Simulation summary

Crystal & Space group & Case & Method & Remark & Result \\
\hline
GaInO4Zn & R3m, no. 160 & bismuth substitutional on indium (BiIn) & DFT-HSE06 & further charges may be stable & (+2/+1) thermodynamic transition level above the valence band edge 1.46 eV; (+2/+1) thermodynamic transition level below the conduction band edge 1.57 eV; (+1/0) thermodynamic transition level above the valence band edge 1.53 eV; (+1/0) thermodynamic transition level below the conduction band edge 1.50 eV \\
alpha-quartz O2Si & P3221, no. 154 & boron-boron pair (BSi–BSi) & DFT-HSE06 & shallow levels aren't counted & lowest stable net charge -2 e \\
BeHgS2 & I-42d, no. 122 & (102) surface, S-terminated, with Hg2Be2S2 beneath & DFT-r2SCAN & - & surface relaxation Δz of the outer S atoms (relative to the slab center, outward positive) 0.10 Å \\
zinc blende InN & - & nitrogen-on-indium antisite (NIn), in equilibrium with the phases into which the crystal would decompose & r²SCAN with HSE06 band edges & - & defect formation energy with E_F halfway between the VBM and CBM 5.37 eV \\
β-N4Si3 & - & interstitial potassium diffusion, q=+1 & DFT-r2SCAN & - & migration barrier along [0 0 1] 0.10 eV \\
MgSO4 & Pnma & Tb on Mg's site & r²SCAN with HSE06 band edges & 4f levels left out & (+1/-1) thermodynamic transition level above the valence band edge 5.08 eV; (+1/-1) thermodynamic transition level below the conduction band edge 2.76 eV \\
O3PbZr & Pbam, no. 55 & (001) surface, Pb2O2-terminated, with 2 O beneath, from the bulk band edges & DFT-r2SCAN & - & IP 4.81 eV \\
Ba2MnO3 & C2/c, no. 15 & (001) surface, O-terminated, with Ba beneath, from the bulk band edges & r²SCAN+U & - & IP 3.57 eV \\
BaSe2 & C2/c, no. 15 & selenium vacancy (VSe), in the growth that favours it most & r²SCAN+rVV10 with HSE06 band edges & - & defect formation energy with E_F halfway between the VBM and CBM 0.81 eV \\
AlN & P63mc & Sn migration by the interstitial mechanism, wurtzite, charge 0 & DFT-HSE06 & r2SCAN's barrier changed by +0.33 eV from the smaller supercell to the larger, so it may not be converged in the cell's size & migration barrier within the (0 0 1) plane 1.29 eV \\
NiO8Re2 & C2/m, no. 12 & (110) surface, terminated by half a plane of O, with half a plane of O and Re beneath, from the bulk band edges & DFT-HSE06 & - & IP 9.68 eV \\
Ba3P4Sn2 & P21/c, no. 14 & tin vacancy (VSn), site 4e at 0.35 0.62 0.41, in the growth that favours it most & r²SCAN+rVV10 with HSE06 band edges & further charges may be stable & defect formation energy with E_F halfway between the VBM and CBM 1.56 eV \\